| Compound | System | Method | Remark | Result |
|---|---|---|---|---|
| aqueous Ge(OH)F<sub>2</sub>-OGe(OH)<sub>3</sub> + HF + H<sub>3</sub>O⁺ reaction (Ge–O cleavage, GeO<sub>2</sub> cluster model) | 3 further explicit waters, etchant at 1 mol/L, its parts already together, associative path | ωB97M-V/C-PCM//B3LYP-D4 | this method missed its lab check | G(reactant complex) − G(separated reactants) at 25 °C 52.2 kJ mol⁻¹; free energy of intermediate 1 (adduct) at 25 °C with respect to the separated reactants 5.8 kJ mol⁻¹; Gibbs free energy of TS2 (Ge–O bond formation) relative to the separated reactants at 25 °C 29.7 kJ mol⁻¹; G<sub>rel</sub> of intermediate 2 (adduct, 25 °C, reference: reactants at infinite separation) -2.8 kJ mol⁻¹; relative free energy ΔG of the adduct INT3 at 25 °C with the separated reactants as reference -9.3 kJ mol⁻¹; ΔG‡ of TS4 measured from the separated reactants at 25 °C (Ge–O scission and H transfer) 22.5 kJ mol⁻¹ |
| aqueous-phase water attack on the phosphosilicate glass (PSG) model cluster Si(OH)<sub>3</sub>-OPO(OH)<sub>2</sub> with rupture of the Si–O bond | 3 further explicit waters, in pure water, associative path | ωB97M-V/SMD//B3LYP-D4 | this method missed its lab check | G(reactant complex) − G(separated reactants) at 25 °C -18.6 kJ mol⁻¹; free energy of intermediate 1 (adduct) at 25 °C with respect to the separated reactants 16.5 kJ mol⁻¹; Gibbs free energy of the second transition state (H transfer) relative to the separated reactants at 25 °C 28.2 kJ mol⁻¹; G<sub>rel</sub> of intermediate 2 (adduct, 25 °C, reference: reactants at infinite separation) 19.2 kJ mol⁻¹; Gibbs free energy change from the isolated reactants to transition state 3 (silicon–oxygen bond scission) at 25 °C 19.3 kJ mol⁻¹; ΔG<sub>PC</sub> relative to isolated reactants (T = 25 °C) -16.4 kJ mol⁻¹ |
| rupture of the Hf–O linkage of HfF<sub>3</sub>–OSi(OH)<sub>3</sub> (a molecular model of hafnium silicate) on reaction with HF in water | 3 further explicit waters, etchant at 1 mol/L, a path on which the metal first binds the new group | ωB97M-V/SMD//B3LYP-D4 | this method missed its lab check; includes the metal's uptake of water; the metal may hold too few waters; forms with a further bridge, which can be much lower, were left out | G(reactant complex) − G(separated reactants) at 25 °C -79.9 kJ mol⁻¹; G<sub>rel</sub> of the 1st TS (forming Hf–F bond, 25 °C, zero at separated reactants) -43.7 kJ mol⁻¹; ΔG(INT1) at 25 °C relative to separated reactants (scissile bond intact, incoming non-water ligand coordinated to the metal) -44.4 kJ mol⁻¹; free energy of intermediate 2, with the bond unbroken and a new non-aqua ligand on the metal centre, relative to the isolated reactants at 25 °C -82.1 kJ mol⁻¹; free-energy change from the separated reactants to the third intermediate at 25 °C (scissile bond intact, incoming non-water group coordinated to the metal) -92.7 kJ mol⁻¹; fourth transition-state free energy with respect to infinitely separated reactants (hafnium–oxygen bond cleavage, 25 °C) -72.2 kJ mol⁻¹ |
| aqueous cleavage of the Si-C bond of Si(OH)3-CH2Cl (a cluster model of a low-k film, as made or after a plasma) by F⁻ | 3 further explicit waters, etchant at 1 mol/L, associative path | ωB97M-V/SMD//B3LYP-D4 | this method missed its lab check | G(reactant complex) − G(separated reactants) at 25 °C 9.6 kJ mol⁻¹; G<sub>rel</sub> of the 1st TS (forming Si–F bond, 25 °C, zero at separated reactants) 39.8 kJ mol⁻¹; G(adduct intermediate) − G(separated reactants) at 25 °C 33.1 kJ mol⁻¹; relative free energy of TS2 at 25 °C (Si-C cleavage and H transfer, separated reactants taken as zero) 124.6 kJ mol⁻¹; ΔG<sub>PC</sub> relative to isolated reactants (T = 25 °C) -70.5 kJ mol⁻¹ |
| aqueous oxidation of the Si-Si bond of SiH(OH)-Si on an edge of a ten-atom cage cut from silicon and capped with H, as on a (100) face (a cluster model of silicon) by peracetic acid | 3 further explicit waters, etchant at 1 mol/L, multistep oxidation | ωB97M-V/SMD//B3LYP-D4 | this method missed its lab check | G(reactant complex) − G(separated reactants) at 25 °C 15.3 kJ mol⁻¹; Gibbs activation energy ΔG‡ of TS1 measured from the separate reactants (3 H transfers with formation of the Si-O bond, 25 °C) 73.3 kJ mol⁻¹; G(adduct intermediate) − G(separated reactants) at 25 °C 34.2 kJ mol⁻¹; Gibbs energy of the second transition state relative to the separated reactants (2 Si-O bonds form, Si-Si breaks and O-O breaks, 25 °C) 78.5 kJ/mol; ΔG<sub>PC</sub> relative to isolated reactants (T = 25 °C) -490.7 kJ mol⁻¹ |
| aqueous cleavage of the Si-H bond of Si(SiH3)(NH2)(OH)-H (a cluster model of silicon with nitrogen) by F⁻ | 3 further explicit waters, etchant at 1 mol/L, associative path | ωB97M-V/C-PCM//B3LYP-D4 | this method missed its lab check | G(reactant complex) − G(separated reactants) at 25 °C 26.7 kJ mol⁻¹; G<sub>rel</sub> of the 1st TS (forming Si–F bond, 25 °C, zero at separated reactants) 67.2 kJ mol⁻¹; free energy of intermediate 1 (adduct) at 25 °C with respect to the separated reactants 29.8 kJ mol⁻¹; Gibbs free energy of the second transition state (H transfer) relative to the separated reactants at 25 °C 62.1 kJ mol⁻¹; G<sub>rel</sub> of intermediate 2 (adduct, 25 °C, reference: reactants at infinite separation) 26.3 kJ mol⁻¹; Gibbs energy of the third activated complex (Si-O bond forming) minus the summed Gibbs energies of the individual reactants at 25 °C 60.6 kJ mol⁻¹ |
| aqueous cleavage of the B-N bond of B(NH2)(OH)-NHB(NH2)2 (a cluster model of boron nitride) by F⁻ | 3 further explicit waters, etchant at 1 mol/L, associative path | r2SCAN-D4/SMD//B3LYP-D4 | this method missed its lab check | G(reactant complex) − G(separated reactants) at 25 °C 25.3 kJ mol⁻¹; G<sub>rel</sub> of the 1st TS (forming B–F bond, 25 °C, zero at separated reactants) 75.3 kJ mol⁻¹; free energy of intermediate 1 (adduct) at 25 °C with respect to the separated reactants 63.3 kJ mol⁻¹; Gibbs free energy of the second transition state (H transfer) relative to the separated reactants at 25 °C 74.6 kJ mol⁻¹; G<sub>rel</sub> of intermediate 2 (adduct, 25 °C, reference: reactants at infinite separation) 75.5 kJ mol⁻¹; Gibbs free energy change from the isolated reactants to transition state 3 (boron–nitrogen bond scission) at 25 °C 82.9 kJ mol⁻¹ |
| aqueous cleavage of the Si-B bond of Si(OH)3-BH3⁻ (a cluster model of boron-doped silicon) by water | 3 further explicit waters, in pure water, direct path with no adduct | PBE0-D3(BJ)/SMD//B3LYP-D4 | this method missed its lab check | G(reactant complex) − G(separated reactants) at 25 °C 9.5 kJ mol⁻¹; Gibbs energy of the first transition state relative to the separated reactants (2 H transfers, 25 °C) 124.5 kJ/mol; Gibbs free energy change from the isolated reactants to the first intermediate, in which the bond remains intact, at 25 °C 60.9 kJ mol⁻¹; relative Gibbs energy of TS2 (2 H transfers, 25 °C, separated reactants = 0) 59.6 kJ mol⁻¹; Gibbs energy of the second intermediate relative to the separated reactants (with the bond whole, 25 °C) 31.3 kJ/mol; Gibbs energy of the third transition state relative to the separated reactants (Si-O forms, Si-B breaks and 3 H transfers, 25 °C) 69.3 kJ/mol |
| aqueous reaction SiH(OH)<sub>2</sub>-NHSiH<sub>3</sub> + F⁻ (Si–N cleavage, SiN_x cluster model) | 3 further explicit waters, etchant at 1 mol/L, associative path | LC-ωPBE-D3(BJ)/SMD//B3LYP-D4 | this method missed its lab check | G(reactant complex) − G(separated reactants) at 25 °C 25.0 kJ mol⁻¹; G<sub>rel</sub> of the 1st TS (forming Si–F bond, 25 °C, zero at separated reactants) 41.5 kJ mol⁻¹; free energy of intermediate 1 (adduct) at 25 °C with respect to the separated reactants 37.5 kJ mol⁻¹; Gibbs free energy of the second transition state (H transfer) relative to the separated reactants at 25 °C 67.2 kJ mol⁻¹; G<sub>rel</sub> of intermediate 2 (adduct, 25 °C, reference: reactants at infinite separation) 57.3 kJ mol⁻¹; ΔG<sub>PC</sub> relative to isolated reactants (T = 25 °C) 10.9 kJ mol⁻¹ |
| Si-H bond cleavage in Si(GeH<sub>3</sub>)(OH)<sub>2</sub>-H (a cluster model of SiGe) by F⁻ in aqueous solution | 3 further explicit waters, etchant at 1 mol/L, associative path | LC-ωPBE-D3(BJ)/SMD//B3LYP-D4 | this method missed its lab check | G(reactant complex) − G(separated reactants) at 25 °C 22.1 kJ mol⁻¹; G<sub>rel</sub> of the 1st TS (forming Si–F bond, 25 °C, zero at separated reactants) 45.5 kJ mol⁻¹; free energy of intermediate 1 (adduct) at 25 °C with respect to the separated reactants 36.1 kJ mol⁻¹; G(TS2) − G(separated reactants) for the Si–H bond-breaking step at 25 °C 79.5 kJ mol⁻¹; relative free energy of the bond-cleaved second intermediate bearing a new group on its center (25 °C, sum of isolated reactants set to zero) 65.1 kJ mol⁻¹; TS3 free energy referenced to the free reactants (H transfer, 25 °C) 80.5 kJ mol⁻¹ |
| Si nitride Si-N scission by H<sub>2</sub>SO<sub>4</sub> (Si(NH<sub>2</sub>)<sub>3</sub>-NHSiH<sub>3</sub> cluster, aqueous phase) | 3 further explicit waters, etchant at 1 mol/L, its parts already together, associative path | r2SCAN-D4/SMD//B3LYP-D4 | this method missed its lab check | G(reactant complex) − G(separated reactants) at 25 °C -42.7 kJ mol⁻¹; G<sub>rel</sub> of the 1st TS (forming Si–O bond, 25 °C, zero at separated reactants) -34.5 kJ mol⁻¹; free energy of intermediate 1 (adduct) at 25 °C with respect to the separated reactants -54.2 kJ mol⁻¹; G<sub>rel</sub> of intermediate 2 (adduct, 25 °C, reference: reactants at infinite separation) -104.1 kJ mol⁻¹; TS3 free energy referenced to the free reactants (H transfer, 25 °C) -105.7 kJ mol⁻¹; relative free energy ΔG of the adduct INT3 at 25 °C with the separated reactants as reference -107.9 kJ mol⁻¹ |
| oxidation of the Si-Ge bond in the SiGe cluster model SiH<sub>2</sub>(OH)-Ge(SiH<sub>3</sub>)<sub>3</sub> by aqueous peracetic acid | 3 further explicit waters, etchant at 1 mol/L, multistep oxidation | PBE0-D3(BJ)/SMD//B3LYP-D4 | this method missed its lab check | G(reactant complex) − G(separated reactants) at 25 °C 13.4 kJ mol⁻¹; G(adduct intermediate) − G(separated reactants) at 25 °C 64.2 kJ mol⁻¹; G(TS2) − G(separated reactants) at 25 °C (TS2: Ge–O formation, Si–Ge and O–O cleavage) 66.2 kJ mol⁻¹; ΔG<sub>PC</sub> relative to isolated reactants (T = 25 °C) -402.0 kJ mol⁻¹ |
| aqueous cleavage of the B-N bond of B(OH)2-NHB(NH2)2 (a cluster model of boron nitride) by water | 3 further explicit waters, in pure water, associative path | ωB97M-V/SMD//B3LYP-D4 | this method missed its lab check | G(reactant complex) − G(separated reactants) at 25 °C 21.5 kJ mol⁻¹; free energy of intermediate 1 (adduct) at 25 °C with respect to the separated reactants 61.4 kJ mol⁻¹; relative Gibbs energy of TS2 (3 H transfers, 25 °C, separated reactants = 0) 90.8 kJ mol⁻¹; G<sub>rel</sub> of intermediate 2 (adduct, 25 °C, reference: reactants at infinite separation) 11.9 kJ mol⁻¹; Gibbs free energy change from the isolated reactants to transition state 3 (boron–nitrogen bond scission) at 25 °C 22.9 kJ mol⁻¹; ΔG<sub>PC</sub> relative to isolated reactants (T = 25 °C) -7.6 kJ mol⁻¹ |
| aqueous cleavage of the Si-N bond of SiCl(OH)2-NHSiH3 (a cluster model of nitride with leftover Cl) by water (helped by H3PO4) | 3 further explicit waters, etchant at 1 mol/L, associative path | PBE0-D3(BJ)/SMD//B3LYP-D4 | this method missed its lab check | G(reactant complex) − G(separated reactants) at 25 °C 7.9 kJ mol⁻¹; G<sub>rel</sub> of the 1st TS (forming Si–O bond, 25 °C, zero at separated reactants) 45.0 kJ mol⁻¹; free energy of intermediate 1 (adduct) at 25 °C with respect to the separated reactants 33.0 kJ mol⁻¹; relative Gibbs energy of TS2 (2 H transfers, 25 °C, separated reactants = 0) 39.3 kJ mol⁻¹; G<sub>rel</sub> of intermediate 2 (adduct, 25 °C, reference: reactants at infinite separation) -4.5 kJ mol⁻¹; Gibbs free energy change from the isolated reactants to transition state 3 (silicon–nitrogen bond scission) at 25 °C 17.7 kJ mol⁻¹ |
| aqueous cleavage of the Si-O bond of Si(OH)2(O⁻)-OSiH3 (a cluster model of SiO2 in an alkali) by HF2⁻ | 3 further explicit waters, etchant at 1 mol/L, associative path | r2SCAN-D4/SMD//B3LYP-D4 | this method missed its lab check; continuum solvation is poor at so high a charge | G(reactant complex) − G(separated reactants) at 25 °C -44.2 kJ mol⁻¹; G<sub>rel</sub> of the 1st TS (forming Si–F bond, 25 °C, zero at separated reactants) -3.3 kJ mol⁻¹; G(adduct intermediate) − G(separated reactants) at 25 °C -16.4 kJ mol⁻¹; G(TS2) − G(separated reactants) for the Si–O bond-breaking step at 25 °C 13.5 kJ mol⁻¹; ΔG<sub>PC</sub> relative to isolated reactants (T = 25 °C) -33.6 kJ mol⁻¹ |
| Si-H bond breaking by aqueous OH⁻ etchant on silicon (SiH(SiH<sub>3</sub>)<sub>2</sub>-H cluster model) | 1 further explicit water, etchant at 1 mol/L, associative path | ωB97M-V/SMD//B3LYP-D4 | this method missed its lab check; with so few waters the separated reactants lie too high, so the etchant seems too reactive | G(reactant complex) − G(separated reactants) at 25 °C 25.6 kJ mol⁻¹; G<sub>rel</sub> of the 1st TS (forming Si–O bond, 25 °C, zero at separated reactants) 34.3 kJ mol⁻¹; G(adduct intermediate) − G(separated reactants) at 25 °C 5.3 kJ mol⁻¹; free energy of the Si–H cleavage/H-transfer transition state TS2 at 25 °C relative to the reactants at infinite separation 41.1 kJ mol⁻¹; ΔG<sub>PC</sub> relative to isolated reactants (T = 25 °C) -62.3 kJ mol⁻¹ |